Simulation summary

[hybrid DFT (HSE06)] oxygen vacancy (V_O) in the vicinity of the GeO₂/Ge(110) interface, 2.0 Å into a-GeO₂ from interface 1, 2 Ge neighbors, EF = E_VBM(Ge), O₂ molecule reference (remark: one site in one model; not checked against measurements): formation energy, charge state 0 = 2.76 eV